Relaxed structures from a DFT study of interstitial O near the interface of amorphous Al2O3 on amorphous In3GaZn2O8

They can include metastable forms and reference structures, such as a clean host or a free molecule. Learned potentials proposed many of the starting structures, and made any amorphous part.

A periodic cell (Al52Ga10In30O159Zn20, charge -2), relaxed in r2SCAN:
271
Lattice="11 0 0 0 11 0 0 0 26.1985" pbc="T T T"
O 7.539 9.449 0.249
O 0.31 10.091 0.195
In 8.238 3.696 0.324
O 10.083 4.667 0.355
O 5.492 7.229 0.618
Zn 6.958 0.271 0.74
Zn 3.631 0.396 0.726
In 2.753 3.783 0.652
O 5.953 3.292 1.109
O 7.681 5.519 1.125
In 3.438 7.454 1.067
O 1.302 7.795 1.142
In 9.386 9.057 1.082
Ga 5.866 5.435 1.293
In 0.25 5.991 1.391
Zn 10.977 2.647 1.519
O 3.957 5.268 1.53
O 9.128 2.321 1.689
O 3.272 9.763 1.694
O 3.347 2.055 1.919
Zn 1.353 9.786 1.915
O 1.125 4.018 2.317
O 5.898 0.144 2.432
O 9.509 7.406 2.394
O 0.867 0.859 2.509
O 8.872 10.489 2.58
In 5.403 2.184 2.735
Zn 8.317 5.814 2.874
O 3.829 7.437 3.13
O 6.201 5.771 3.214
Ga 10.358 0.164 3.417
Ga 2.34 1.579 3.432
Zn 8.887 2.772 3.504
Zn 4.252 5.245 3.528
In 4.271 9.512 3.522
O 0.62 6.539 3.649
O 0.259 9.483 3.626
O 7.187 2.012 3.956
O 9.418 4.57 4.003
Ga 10.242 7.763 4.103
In 7.28 10.749 4.138
O 3.455 0.353 4.313
O 4.689 3.437 4.271
In 0.684 4.478 4.316
Zn 2.339 7.165 4.318
O 6.091 9.039 4.36
O 10.036 1.51 4.592
In 6.412 7.042 4.825
O 1.77 2.594 4.881
O 2.734 5.337 4.877
O 8.569 7.169 5.028
O 2.966 8.732 5.307
Zn 1.213 9.538 5.348
In 6.331 2.893 5.647
O 8.81 10.168 5.621
O 6.869 5.018 5.84
O 10.875 8.13 5.909
Zn 4.327 0.511 6.025
O 6.357 0.541 5.999
In 3.19 3.825 6.128
In 8.973 5.003 6.078
O 0.114 4.853 6.303
In 9.172 1.051 6.46
Zn 1.192 1.587 6.498
O 5.195 6.981 6.498
O 4.546 2.363 6.678
O 8.17 2.949 6.763
In 8.917 8.437 6.874
O 1.217 10.661 6.878
Zn 0.413 6.583 7.048
In 3.853 8.312 7.188
Zn 5.858 5.441 7.437
O 10.645 1.931 7.538
O 2.133 2.851 7.715
O 9.393 6.448 7.678
O 4.309 10.351 7.653
O 1.78 7.759 7.919
O 7.207 8.772 8.048
In 6.439 10.78 7.997
O 4.182 4.705 8.176
Ga 0.945 9.478 8.221
O 8.369 0.563 8.385
In 3.994 2.565 8.727
O 10.19 9.174 8.815
O 5.955 1.717 8.941
In 7.801 2.76 8.86
O 6.868 4.783 9.017
In 0.412 3.016 9.081
Zn 8.667 5.592 9.261
O 4.349 8.092 9.324
O 9.488 3.842 9.696
Zn 2.312 7.508 9.85
O 1.812 9.675 9.855
In 3.954 10.16 9.896
O 3.224 1.117 10.038
In 6.565 8.196 9.957
In 4.864 5.16 10.133
In 9.285 0.052 10.152
O 6.077 10.246 10.233
Ga 10.178 8.041 10.346
O 10.837 1.366 10.414
O 1.864 3.708 10.397
O 8.523 7.198 10.421
O 0.556 6.905 10.644
Zn 1.461 0.429 10.689
O 4.66 3.215 10.778
Zn 5.99 1.614 10.936
O 7.977 1.642 10.884
O 3.225 6.288 11.088
O 6.033 6.505 11.183
O 9.87 9.509 11.523
Ga 3.014 2.693 11.576
In 9.285 2.916 11.822
In 1.458 5.28 11.843
O 3.727 9.547 12.027
Zn 7.897 6.348 12.131
In 4.489 7.496 12.3
O 2.096 1.245 12.352
O 10.869 3.989 12.418
O 7.958 4.486 12.552
O 5.295 1.23 12.696
O 6.257 8.59 12.657
Zn 5.524 10.355 12.784
O 2.896 4.029 12.86
O 10.013 1.381 13.308
Ga 9.921 8.946 13.295
O 8.7 7.544 13.485
Ga 0.827 1.412 13.626
O 0.625 8.368 13.719
In 2.452 9.474 13.657
O 0.924 5.649 14.01
O 3.393 7.527 14.003
Al 10.973 4.207 14.145
Ga 5.882 2.044 14.21
O 5.678 3.89 14.216
Al 7.535 4.194 14.243
Zn 3.834 4.458 14.376
O 7.692 2.397 14.468
In 7.13 8.502 14.565
O 1.294 10.929 14.608
O 0.937 2.863 14.737
O 6.346 10.45 14.671
O 9.4 9.903 14.812
Al 0.752 7.078 14.933
O 9.431 4.496 14.955
In 9.133 1.062 15.215
O 7.267 5.692 15.302
O 3.054 9.373 15.723
O 10.202 7.241 15.832
O 5.233 1.558 15.929
O 4.032 5.75 15.891
Al 8.961 5.956 15.898
Al 3.627 7.619 15.851
O 5.606 7.663 15.908
O 1.909 6.877 16.215
Al 6.137 0.05 16.296
O 2.997 3.514 16.288
Al 9.757 8.942 16.303
Al 1.812 10.506 16.302
Al 5.761 5.831 16.355
Al 1.22 2.635 16.505
O 8.068 8.444 16.598
O 10.382 2.056 16.677
Al 2.343 5.18 16.696
O 7.827 0.372 16.785
O 2.039 1.134 16.894
Al 4.522 2.85 16.964
O 0.624 4.316 16.99
O 0.263 9.709 16.95
O 5.729 4.159 17.189
Al 9.781 3.577 17.39
O 5.47 9.819 17.365
O 8.874 5.145 17.464
Al 6.519 8.253 17.461
O 8.037 2.867 17.798
O 6.611 6.392 17.918
O 3.836 7.728 17.85
Al 7.265 4.442 18.074
O 2.564 10.238 18.203
Al 7.898 1.219 18.341
Al 4.065 9.386 18.333
O 4.178 2.021 18.455
O 2.522 5.296 18.451
Al 2.506 1.13 18.737
Al 0.815 9.629 18.699
O 1.413 2.601 18.807
Al 2.689 6.957 18.959
O 6.441 0.59 19.121
Al 1.097 4.383 19.141
O 1.304 7.997 19.145
O 10.176 3.504 19.175
O 6.81 8.536 19.203
O 10.136 9.111 19.293
O 9.31 0.895 19.361
O 0.006 5.766 19.414
O 0.779 0.245 19.549
Al 10.863 1.873 19.553
Al 7.185 6.804 19.661
O 7.5 4.742 19.817
Al 10.637 7.445 19.909
Al 5.048 1.522 19.963
Al 9.415 5.046 19.971
O 8.895 6.816 20.024
O 4.494 9.338 20.105
Al 6.342 9.966 20.272
Al 9.445 10.372 20.276
O 3.32 0.861 20.395
O 3.381 6.78 20.563
O 5.862 6.366 20.77
O 5.903 2.81 20.919
O 1.771 4.349 20.945
O 7.931 10.216 21.047
O 5.527 0.325 21.338
O 0.397 1.95 21.283
Al 6.108 4.616 21.259
Al 4.799 7.746 21.285
Al 0.922 0.234 21.494
O 2.006 9.827 21.497
Al 3.745 10.439 21.49
O 9.866 4.622 21.624
O 0.127 7.436 21.611
Al 2.916 5.506 21.686
O 10.37 10.448 21.743
O 6.169 8.74 21.895
Al 1.264 3.156 22.175
O 4.345 4.555 22.179
Al 6.503 1.61 22.282
Al 1.656 8.192 22.38
O 3.609 8.365 22.539
O 8.13 2.273 22.642
Al 0.1 5.781 22.566
Al 7.502 9.568 22.645
O 7.195 4.919 22.67
O 1.884 6.375 22.818
Al 8.786 4.093 22.939
O 2.699 2.435 22.976
O 3.92 10.92 23.279
O 0.995 0.447 23.397
O 0.634 4.16 23.433
Al 10.395 10.036 23.446
O 6.949 0.05 23.496
Al 4.128 3.352 23.475
O 8.929 8.923 23.471
O 5.501 2.249 23.602
O 9.757 5.939 23.726
O 0.699 8.844 23.84
Al 2.615 0.894 23.871
O 4.971 6.486 23.965
Al 6.486 5.706 24.142
Al 4.104 7.948 24.18
Al 8.625 1.648 24.273
Al 5.37 10.856 24.328
Al 9.162 7.392 24.415
O 9.37 3.325 24.474
O 9.823 0.361 24.567
O 7.464 7.086 24.793
O 5.355 9.126 24.781
O 4.015 3.331 25.24
Al 0.067 4.048 25.156
O 6.564 4.309 25.159
O 2.771 8.089 25.313
Al 0.505 0.664 25.386
O 2.322 0.601 25.538
Al 5.75 2.676 25.517
O 7.491 1.79 25.645
Al 0.973 8.444 25.603
O 5.207 0.789 25.829
O 0.491 2.384 25.839
O 10.214 7.786 25.771
Al 6.499 8.206 25.798
O 1.446 5.069 25.921

A periodic cell (Al52Ga10In30O159Zn20), relaxed in r2SCAN:
271
Lattice="11 0 0 0 11 0 0 0 26.1985" pbc="T T T"
O 7.631 9.555 0.077
O 0.305 10.076 0.197
In 8.328 3.47 0.361
In 2.581 3.778 0.665
Zn 6.929 0.198 0.82
Zn 3.578 0.325 0.757
O 6.394 6.949 0.831
O 5.396 8.058 1.025
O 9.168 5.175 1.065
In 3.339 7.434 1.133
In 9.363 9.078 1.077
O 5.949 3.121 1.194
Ga 5.802 5.08 1.156
O 1.23 7.732 1.157
O 3.931 5.282 1.37
In 0.04 6.009 1.436
Zn 0.081 2.409 1.631
O 9.212 2.216 1.727
O 3.2 9.698 1.76
O 3.266 2.034 1.906
Zn 1.283 9.742 1.962
O 1.048 3.99 2.271
O 5.852 0.058 2.435
O 9.409 7.476 2.429
O 0.846 0.779 2.584
O 8.821 10.491 2.577
In 5.284 2.046 2.845
Zn 8.392 5.73 2.763
O 6.456 5.464 2.942
O 3.849 7.234 3.183
Ga 10.289 0.083 3.514
Ga 2.335 1.52 3.478
Zn 8.842 2.723 3.536
Zn 4.168 5.213 3.463
In 4.299 9.419 3.521
O 0.548 6.498 3.628
O 0.211 9.431 3.644
O 7.138 1.947 3.945
O 9.427 4.49 4.038
Ga 10.178 7.724 4.134
O 3.616 0.394 4.24
O 4.665 3.496 4.224
In 7.257 10.665 4.172
In 0.64 4.425 4.328
O 6.129 8.894 4.275
Zn 2.278 7.114 4.352
O 10.009 1.489 4.613
In 6.424 6.868 4.661
O 2.643 5.275 4.844
O 1.753 2.554 4.886
O 8.541 7.11 5.043
O 2.946 8.735 5.226
Zn 1.167 9.481 5.377
In 6.314 2.873 5.637
O 8.847 10.135 5.587
O 6.854 4.98 5.758
O 10.852 8.076 5.912
Zn 4.323 0.48 6.04
O 6.358 0.473 5.999
In 8.967 4.961 6.096
In 3.148 3.857 6.185
O 0.114 4.821 6.327
O 5.113 6.885 6.306
In 9.155 1.02 6.488
Zn 1.17 1.573 6.528
O 4.523 2.352 6.627
O 8.132 2.925 6.762
In 8.892 8.394 6.88
O 1.177 10.643 6.868
Zn 0.394 6.548 7.083
In 3.876 8.259 7.131
Zn 5.845 5.454 7.372
O 10.611 1.965 7.529
O 4.294 10.297 7.615
O 2.122 2.82 7.733
O 9.373 6.408 7.681
O 1.787 7.747 7.879
O 7.155 8.71 7.994
In 6.429 10.739 8.012
O 4.162 4.688 8.111
Ga 0.933 9.456 8.223
O 8.36 0.524 8.398
In 3.994 2.53 8.71
O 10.176 9.134 8.793
O 5.947 1.694 8.923
In 7.781 2.754 8.865
O 6.832 4.798 8.956
In 0.385 3.011 9.101
Zn 8.64 5.581 9.276
O 4.361 8.03 9.254
O 9.45 3.834 9.717
Zn 2.291 7.488 9.824
O 1.806 9.643 9.849
In 6.558 8.152 9.928
In 3.946 10.105 9.872
O 3.244 1.069 10.006
In 4.822 5.178 10.083
In 9.269 0.061 10.187
O 6.071 10.198 10.197
Ga 10.162 8.034 10.345
O 10.848 1.343 10.398
O 1.832 3.727 10.401
O 8.505 7.19 10.423
O 0.536 6.891 10.626
Zn 1.484 0.426 10.671
O 4.633 3.224 10.738
Zn 5.959 1.615 10.925
O 7.956 1.657 10.886
O 3.206 6.295 11.072
O 6.016 6.482 11.171
O 9.858 9.502 11.521
Ga 2.997 2.734 11.572
In 9.244 2.939 11.858
In 1.429 5.297 11.858
O 3.732 9.529 12.005
Zn 7.877 6.372 12.154
O 2.099 1.279 12.328
In 4.488 7.474 12.302
O 10.837 4.011 12.451
O 7.967 4.521 12.618
O 5.302 1.224 12.688
O 6.25 8.571 12.674
Zn 5.519 10.342 12.783
O 2.896 4.065 12.854
O 10.011 1.388 13.297
Ga 9.919 8.955 13.301
O 8.702 7.553 13.505
Ga 0.829 1.437 13.605
In 2.452 9.472 13.634
O 0.622 8.373 13.724
O 0.92 5.654 14.046
O 3.392 7.534 14.002
Ga 5.888 2.046 14.198
O 5.675 3.893 14.245
Al 10.955 4.221 14.18
Al 7.519 4.206 14.294
Zn 3.839 4.479 14.37
O 7.698 2.407 14.472
In 7.135 8.516 14.576
O 1.301 10.943 14.572
O 0.922 2.87 14.747
O 6.349 10.463 14.667
O 9.396 9.915 14.819
Al 0.751 7.096 14.951
O 9.447 4.481 15.085
In 9.146 1.073 15.213
O 7.274 5.699 15.359
O 3.074 9.402 15.709
Al 3.637 7.649 15.844
O 5.239 1.579 15.925
O 4.04 5.778 15.891
O 10.209 7.257 15.862
O 5.615 7.691 15.932
Al 8.959 5.987 15.966
O 1.92 6.914 16.228
Al 6.142 0.073 16.284
O 2.999 3.538 16.277
Al 9.761 8.961 16.311
Al 1.822 10.532 16.258
Al 5.756 5.863 16.386
Al 1.221 2.652 16.51
O 8.076 8.454 16.623
O 10.382 2.067 16.702
Al 2.364 5.209 16.677
O 7.826 0.4 16.79
O 2.058 1.15 16.866
Al 4.53 2.882 16.943
O 0.283 9.732 16.924
O 0.635 4.34 17.019
O 5.72 4.196 17.222
Al 9.765 3.611 17.36
O 5.494 9.862 17.39
Al 6.525 8.287 17.483
O 8.876 5.196 17.556
O 8.026 2.913 17.81
O 3.854 7.769 17.859
O 6.595 6.427 17.968
Al 7.246 4.481 18.119
O 2.584 10.273 18.207
Al 7.907 1.257 18.33
Al 4.079 9.424 18.332
O 4.188 2.054 18.442
O 2.537 5.323 18.433
Al 2.526 1.153 18.695
Al 0.823 9.642 18.658
O 1.418 2.604 18.774
Al 2.69 6.984 18.93
Al 1.095 4.4 19.069
O 6.455 0.659 19.159
O 10.187 3.524 19.165
O 1.311 8.026 19.151
O 6.803 8.581 19.24
O 10.133 9.123 19.253
O 9.318 0.915 19.351
O 0.788 0.237 19.534
Al 10.873 1.883 19.513
O 0.031 5.783 19.454
Al 7.191 6.85 19.691
O 7.469 4.782 19.878
Al 9.415 5.068 19.938
Al 10.645 7.472 19.901
Al 5.053 1.608 19.954
O 8.904 6.844 20.026
O 4.503 9.418 20.13
Al 9.459 10.385 20.245
Al 6.36 10.045 20.277
O 3.315 0.944 20.398
O 3.403 6.82 20.534
O 1.848 4.337 20.889
O 5.907 6.453 20.884
O 5.849 2.914 20.971
O 7.952 10.264 21.057
O 0.438 1.933 21.249
Al 6.114 4.705 21.338
Al 4.788 7.829 21.272
Al 0.959 0.216 21.436
O 5.543 0.437 21.373
O 2.091 9.84 21.55
Al 3.784 10.56 21.462
O 9.8 4.66 21.622
Al 2.917 5.545 21.648
O 0.126 7.466 21.615
O 10.415 10.433 21.701
O 6.128 8.86 21.934
Al 1.364 3.122 22.073
Al 6.466 1.754 22.285
O 4.348 4.685 22.295
Al 1.678 8.171 22.394
Al 0.075 5.779 22.506
O 3.613 8.198 22.619
Al 7.528 9.604 22.64
O 8.126 2.336 22.688
O 1.839 6.321 22.805
O 7.125 4.891 22.865
O 2.751 2.443 23.004
Al 8.786 4.142 22.991
O 0.624 4.065 23.318
O 3.958 10.936 23.277
O 0.999 0.442 23.404
O 8.968 8.936 23.415
Al 10.433 10.03 23.397
Al 4.113 3.436 23.543
O 7.024 0.125 23.552
O 5.548 2.4 23.692
O 9.783 5.905 23.746
Al 2.626 0.879 23.871
O 0.71 8.83 23.851
Al 8.457 1.442 24.22
Al 6.499 5.753 24.319
Al 4.09 7.923 24.273
Al 5.392 10.827 24.329
Al 9.204 7.413 24.359
O 9.81 0.34 24.528
O 4.944 6.452 24.495
O 9.335 3.393 24.595
O 7.499 7.171 24.693
O 5.38 9.117 24.727
Al 0.069 3.844 24.951
Al 0.493 0.611 25.348
O 3.988 3.385 25.323
O 2.741 8.093 25.378
O 2.314 0.614 25.542
Al 5.677 2.577 25.605
O 6.604 4.523 25.603
Al 0.938 8.427 25.62
O 7.439 1.772 25.651
O 5.159 0.755 25.829
O 10.194 7.771 25.772
Al 6.55 8.267 25.774
O 0.427 2.329 25.86
O 0.99 4.954 25.979

A periodic cell (Al52Ga10In30O159Zn20), relaxed in r2SCAN:
271
Lattice="11 0 0 0 11 0 0 0 26.1985" pbc="T T T"
O 7.631 9.555 0.076
O 0.305 10.077 0.197
In 8.329 3.47 0.36
In 2.58 3.778 0.665
Zn 6.928 0.198 0.819
Zn 3.578 0.325 0.757
O 6.394 6.949 0.832
O 5.397 8.058 1.024
O 9.167 5.175 1.065
In 3.339 7.434 1.133
In 9.363 9.078 1.077
O 5.949 3.121 1.194
Ga 5.802 5.08 1.156
O 1.23 7.732 1.157
O 3.931 5.282 1.37
In 0.039 6.009 1.437
Zn 0.081 2.409 1.631
O 9.212 2.216 1.727
O 3.2 9.697 1.76
O 3.266 2.034 1.907
Zn 1.283 9.742 1.963
O 1.048 3.991 2.271
O 5.852 0.058 2.435
O 9.409 7.477 2.429
O 0.845 0.779 2.584
O 8.821 10.491 2.578
In 5.284 2.046 2.845
Zn 8.392 5.73 2.764
O 6.455 5.464 2.942
O 3.849 7.234 3.183
Ga 10.289 0.083 3.515
Ga 2.334 1.52 3.478
Zn 8.842 2.723 3.536
Zn 4.168 5.213 3.463
In 4.299 9.419 3.521
O 0.548 6.498 3.628
O 0.211 9.432 3.644
O 7.138 1.947 3.945
O 9.427 4.49 4.038
Ga 10.178 7.724 4.135
O 3.616 0.394 4.24
O 4.665 3.496 4.224
In 7.257 10.665 4.172
In 0.64 4.425 4.328
O 6.129 8.894 4.275
Zn 2.278 7.114 4.351
O 10.01 1.49 4.613
In 6.424 6.868 4.661
O 2.643 5.275 4.844
O 1.753 2.554 4.887
O 8.541 7.11 5.043
O 2.946 8.735 5.226
Zn 1.167 9.481 5.377
In 6.314 2.873 5.637
O 8.848 10.135 5.587
O 6.854 4.981 5.758
O 10.852 8.076 5.912
Zn 4.323 0.48 6.04
O 6.358 0.474 5.999
In 8.968 4.961 6.096
In 3.148 3.857 6.185
O 0.114 4.821 6.328
O 5.113 6.886 6.306
In 9.155 1.02 6.488
Zn 1.17 1.573 6.528
O 4.523 2.353 6.627
O 8.132 2.926 6.762
In 8.892 8.395 6.88
O 1.178 10.643 6.868
Zn 0.394 6.548 7.083
In 3.876 8.259 7.131
Zn 5.845 5.455 7.372
O 10.611 1.964 7.53
O 4.294 10.297 7.615
O 2.122 2.82 7.733
O 9.373 6.409 7.681
O 1.787 7.747 7.879
O 7.155 8.711 7.994
In 6.429 10.74 8.012
O 4.162 4.689 8.111
Ga 0.933 9.457 8.223
O 8.359 0.524 8.397
In 3.994 2.53 8.71
O 10.176 9.135 8.793
O 5.947 1.695 8.923
In 7.781 2.754 8.865
O 6.832 4.798 8.956
In 0.385 3.012 9.1
Zn 8.64 5.582 9.276
O 4.361 8.03 9.254
O 9.45 3.834 9.717
Zn 2.291 7.488 9.824
O 1.805 9.644 9.849
In 6.558 8.152 9.929
In 3.946 10.105 9.872
O 3.244 1.07 10.006
In 4.823 5.178 10.083
In 9.27 0.062 10.187
O 6.071 10.198 10.198
Ga 10.162 8.035 10.345
O 10.848 1.344 10.399
O 1.832 3.728 10.401
O 8.505 7.19 10.423
O 0.537 6.891 10.626
Zn 1.484 0.427 10.671
O 4.633 3.224 10.738
Zn 5.959 1.615 10.925
O 7.956 1.657 10.886
O 3.207 6.295 11.072
O 6.017 6.482 11.171
O 9.858 9.502 11.521
Ga 2.997 2.734 11.572
In 9.245 2.939 11.857
In 1.429 5.297 11.857
O 3.732 9.53 12.005
Zn 7.877 6.372 12.153
O 2.099 1.279 12.328
In 4.488 7.475 12.302
O 10.838 4.011 12.45
O 7.967 4.521 12.617
O 5.302 1.224 12.688
O 6.25 8.571 12.674
Zn 5.519 10.343 12.783
O 2.896 4.065 12.854
O 10.011 1.388 13.297
Ga 9.919 8.955 13.3
O 8.702 7.554 13.505
Ga 0.829 1.438 13.605
In 2.452 9.472 13.634
O 0.622 8.373 13.724
O 0.92 5.655 14.045
O 3.392 7.535 14.002
Ga 5.888 2.046 14.197
O 5.675 3.893 14.244
Al 10.955 4.222 14.179
Al 7.519 4.206 14.294
Zn 3.839 4.479 14.37
O 7.698 2.407 14.472
In 7.135 8.517 14.576
O 1.301 10.943 14.571
O 0.922 2.871 14.746
O 6.349 10.463 14.667
O 9.396 9.915 14.819
Al 0.751 7.096 14.95
O 9.447 4.482 15.082
In 9.146 1.074 15.213
O 7.274 5.699 15.359
O 3.073 9.402 15.709
Al 3.637 7.65 15.844
O 5.239 1.579 15.925
O 4.04 5.778 15.891
O 10.209 7.258 15.862
O 5.615 7.691 15.932
Al 8.959 5.987 15.966
O 1.92 6.914 16.228
Al 6.142 0.073 16.284
O 2.999 3.539 16.277
Al 9.761 8.961 16.311
Al 1.822 10.532 16.258
Al 5.756 5.863 16.386
Al 1.221 2.652 16.51
O 8.076 8.454 16.623
O 10.382 2.067 16.702
Al 2.364 5.21 16.677
O 7.826 0.401 16.79
O 2.058 1.151 16.866
Al 4.53 2.882 16.943
O 0.283 9.732 16.924
O 0.635 4.34 17.02
O 5.72 4.196 17.222
Al 9.766 3.61 17.361
O 5.494 9.863 17.39
Al 6.525 8.287 17.483
O 8.876 5.196 17.555
O 8.026 2.913 17.811
O 3.854 7.769 17.859
O 6.595 6.427 17.968
Al 7.246 4.481 18.119
O 2.584 10.273 18.207
Al 7.907 1.257 18.331
Al 4.079 9.425 18.332
O 4.188 2.054 18.442
O 2.537 5.323 18.433
Al 2.526 1.153 18.695
Al 0.823 9.642 18.658
O 1.418 2.604 18.774
Al 2.69 6.984 18.93
Al 1.095 4.4 19.069
O 6.455 0.659 19.16
O 10.187 3.524 19.165
O 1.311 8.026 19.151
O 6.803 8.581 19.24
O 10.133 9.123 19.254
O 9.318 0.915 19.351
O 0.788 0.237 19.535
Al 10.873 1.883 19.514
O 0.031 5.782 19.454
Al 7.191 6.85 19.691
O 7.47 4.782 19.878
Al 9.415 5.068 19.939
Al 10.645 7.472 19.901
Al 5.053 1.608 19.954
O 8.904 6.844 20.027
O 4.503 9.418 20.13
Al 9.459 10.386 20.246
Al 6.36 10.046 20.277
O 3.315 0.944 20.398
O 3.403 6.82 20.534
O 1.849 4.337 20.889
O 5.907 6.453 20.884
O 5.849 2.914 20.97
O 7.952 10.264 21.058
O 0.438 1.933 21.25
Al 6.115 4.705 21.338
Al 4.788 7.829 21.273
Al 0.96 0.216 21.436
O 5.543 0.437 21.373
Al 3.784 10.561 21.463
O 9.8 4.66 21.623
Al 2.917 5.546 21.649
O 0.127 7.466 21.615
O 2.091 9.841 21.55
O 10.415 10.433 21.701
O 6.128 8.86 21.934
Al 1.364 3.122 22.073
Al 6.466 1.755 22.285
O 4.348 4.685 22.296
Al 1.678 8.171 22.395
Al 0.076 5.779 22.506
O 3.614 8.198 22.62
Al 7.529 9.604 22.64
O 8.126 2.335 22.689
O 1.839 6.322 22.805
O 7.125 4.891 22.865
O 2.751 2.443 23.004
Al 8.786 4.141 22.991
O 0.624 4.066 23.318
O 3.958 10.936 23.277
O 0.999 0.442 23.404
O 8.969 8.936 23.415
Al 10.433 10.029 23.397
Al 4.113 3.437 23.543
O 7.024 0.125 23.553
O 5.548 2.401 23.692
O 9.784 5.906 23.746
Al 2.626 0.879 23.871
O 0.71 8.83 23.851
Al 8.455 1.44 24.219
Al 6.499 5.753 24.319
Al 4.09 7.924 24.273
Al 5.392 10.827 24.329
Al 9.205 7.413 24.36
O 9.81 0.34 24.528
O 4.945 6.453 24.497
O 9.335 3.393 24.595
O 7.5 7.171 24.693
O 5.38 9.117 24.727
Al 0.069 3.845 24.951
Al 0.493 0.611 25.348
O 3.987 3.385 25.323
O 2.741 8.094 25.378
O 2.314 0.615 25.542
Al 5.677 2.577 25.606
O 6.604 4.522 25.603
Al 0.938 8.428 25.621
O 7.439 1.772 25.652
O 5.159 0.755 25.829
O 10.194 7.772 25.773
Al 6.551 8.267 25.774
O 0.427 2.329 25.859
O 0.99 4.955 25.979
